Computed values

TiNbRe₂(110) surface [Fm3̄m]
functional: r2SCAN
Ead of F using r²SCAN: -1.955 eV

TaCu [P4/nmm]
functional: r²SCAN+rVV10
volume per atom: 14.7 Å^3/atom

CoAu2O5 [C2]
functional: r2SCAN
density: 8.95 g/cm3
cohesive energy per atom: 3.54 eV per atom

Ag₈PbCd₃Zn₁₂Ga₈S₃₂ [P1]
functional: HSEsol
calculated bandgap: 2.15 eV

scandium tungstate (Sc₂W₃O₁₂) [Pbcn]
functional: DD-r²SCANH with spin-orbit coupling
calculated bandgap: 7.63 eV

Ti₄InN₂(023) surface [Cmcm]
functional: r2SCAN
workfunction: 3.65 eV

BaAu2SiSe4 [I222]
functional: r²SCANh
ΔEf: -0.91 eV per atom

InGa3As4 [I-42m]
functional: r2SCAN
magnetic moment per atom: 0.00 Bohr magnetons per atom

Ba7CaAs16S32 [P1]
functional: HSEsol
magnetic moment per atom: 0.00 Bohr magnetons per atom

Ta₂Ir₃B₅ [Imm2]
functional: r2SCAN
magnetic moment per atom: 0.00 Bohr magnetons per atom

SrMgGa₄ [P6̄m2]
functional: r2SCAN
density: 5.12 g/cm3
cohesive energy per atom: 2.85 eV per atom
electronic DOS g(EF): 0.253 per eV per atom

In₂SiTe₄ [I4̄]
functional: HSE06 with spin-orbit coupling where it matters, at 300 K
HSE06 hole DOS mass: 1.91 mₑ